Task: estimate the r²SCAN result for interstitial H in amorphous InGaZnO4 of low density (5.24 g/cm³) (168-atom sample no. 6) (remark: a learned potential made the glass; not checked against measurements).
Answer: average site energy over all O sites, referenced to the lowest-energy configuration found, q = +1 0.86 eV and std. dev. of E over all O sites, charge state +1 0.39 eV